alpha-cristobalite SiO2 (101) surface carrying 4.9 × 10¹⁴ single silanols/cm², gain peak (mostly the O-H stretch of weakly hydrogen-bonded OH bonded to Si; the 2nd highest in wavenumber of 3 such) in the infrared difference spectrum (after less before, reacting groups only, field normal to the surface, 20 cm-1 line width) of the step O-MoOCl3* + H → O-MoOCl2* + HCl (earlier: MoOCl4 binds at O-H and loses Cl as HCl), 1.6 nm² supercell / r2SCAN+rVV10 (remark: such values missed their lab check in r2SCAN+rVV10; the product may have lower forms) / ω_harm 3734 cm-1